DFT results

[PBEsol] Ga3BP4 (#215): energy of formation = -0.28 eV/atom
[optB88-vdW] NbTaC2 (#187) (remark: doubtful): density of states within about 0.4 eV of the Fermi level = 0.394 states/eV per atom
[PBEsol] RuReB4 (#187), neutral Re vacancy (V_Re), 24 atoms per supercell, pure elements as reference: defect formation energy = 6.15 eV
[PBE] Co7Zr4Ge6 (#229): density of states within about 0.4 eV of the Fermi level = 0.533 states/eV per atom
[HSEsol] SiGe(100) (#51), film thickness: 7.9 Å, termination: H: ionization energy = 5.01 eV
[PBE] Nb3TaAsP3(010) (#8), 5.0 Å slab: surface energy = 2.52 J/m2
[PBEsol] Pt3Sc2Si2(010) (#55), 13.0 Å slab: work function = 3.73 eV
[HSEsol] galena (PbS) (Fm-3m): calculated band gap = 0.74 eV; vs observed: band gap 0.41 eV (direct)
[SevenNet-0 (machine-learned potential)] CrFeAl2 (P4/mmm), Mo substituting for Cr, 1 in 8: substitution energy = -0.23 eV
[MACE-MPA-0 (machine-learned potential)] SnGeSi4O12 (#5): shear modulus (Hill average) = 31.27 GPa, Young's modulus (Hill average) = 72.03 GPa, highest zone-centre vibration of the computed cell = 1126 cm⁻¹, Poisson's ratio (Hill average) = 0.152, longitudinal speed of sound in a polycrystal = 4.873 km/s, transverse speed of sound in a polycrystal = 3.123 km/s
[PBEsol] vacancy-ordered double perovskite Cs2MoCl6 (Fm-3m), neutral Mo vacancy, 36-atom cell, from the pure elements (remark: doubtful: it includes the strain energy of another functional's geometry): defect formation energy = 6.60 eV
[PBEsol] AlY2LaO6 (#146), Y-site Bi (Bi_Y) (site 1 of 2), 1 in every 6 substituted: substitution energy = 6.09 eV
[rev-vdW-DF2] GeSb2Te4 (#160), 2D form, 2 ML (remark: doubtful): work function = 4.40 eV
[HSE03] orthorhombic FeTe2, neutral Fe vacancy (V_Fe), supercell size: 24 atoms: largest spin moment on one atom = 1.764 μB
[PBEsol] SnCu2Ag(100) (#31), 8.9 Å slab: mean distance to the nearest neighbour = 2.645 Å, distance between the film's outermost nuclei = 6.923 Å, shortest distance between two atoms = 2.581 Å
[PBE+D3(BJ)] 2H-TaS2, 2D form, 3 ML: cleavage energy = 0.55 J/m2
[MACE-MPA-0 (machine-learned potential)] NbTiHfN3 (#107): volume = 10.9 Å³/atom
[PBEsol] Ge2N2O (Cmc21), (010) surface, 5.8 Å film: electron affinity = 4.82 eV
[HSE06] rock salt BaS(110) (#225), 15.7 Å slab: calculated band gap = 2.56 eV; vs observed: bulk BaS (Fm-3m): band gap 4.0 eV
[PBEsol] AlInSc2N4 (#166), neutral antisite Sc on the In sublattice (Sc_In), supercell size: 32 atoms: mean outward shift of the defect site's first shell of neighbours = -0.042 Å, largest shift of a host atom = 0.044 Å
[PBEsol] SnC (Fm-3m), (001) surface, 4.7 Å film: mean distance to the nearest neighbour = 2.311 Å, distance between the film's outermost nuclei = 2.337 Å, shortest distance between two atoms = 2.311 Å
[LDA] Pt6Ge2Si (P31m), neutral Si-on-Pt antisite (11-fold site), 27-atom cell: density of states within about 0.4 eV of the Fermi level = 0.235 states/eV per atom
[PBE] CsCl-type HgLa, La-site Hf (Hf_La), 1 in every 16 substituted (remark: doubtful): density of states within about 0.4 eV of the Fermi level = 1.147 states/eV per atom
[PBE] beta-ZrSi(010), 19.9 Å slab: surface energy = 2.00 J/m2
[HSE06@PBE] W4SeTe7 (#6): calculated widest gap near the Fermi level = 1.147 eV, calculated gap between filled and empty levels = 1.147 eV
[PBE] Al2GaIn2P5(11-20) (#160), 6.0 Å slab: ionization energy = 5.48 eV
[PBE] TaW2(10-10) (#164), 11.8 Å slab: mean distance to the nearest neighbour = 2.667 Å, distance between the film's outermost nuclei = 10.13 Å, shortest distance between two atoms = 2.550 Å
[EAM (force field)] Ag3Mg(100) (#139), 8.2 Å slab: surface energy = 0.80 J/m2
[PET-OMAD-S (machine-learned potential)] MnP-type NiSi(001), 5.6 Å slab: surface energy = 1.94 J/m2
[MACE-MPA-0 (machine-learned potential)] Sr4Sb4BiP3 (#107): highest zone-centre vibration of the computed cell = 328.3 cm⁻¹
[PBEsol] Ti2SiGe (#11), Ti-site Ta (Ta_Ti) (site 1 of 4), 1 in every 16 substituted: lattice constant a = 5.025 Å, lattice constant b = 3.639 Å, lattice constant c = 13.41 Å, mean distance from the doped site to its 7 nearest neighbours = 2.638 Å, change in volume per atom = 0.179 %
[MEAM (force field)] Ni3Pd2(110) (#139), 3.8 Å slab: surface energy = 1.80 J/m2